| crystal | symmetry | method | remark | mean Fermi velocity [10⁵ m/s] |
|---|---|---|---|---|
| LaYAl2 | P4/mmm | LDA | doubtful | 4.256 |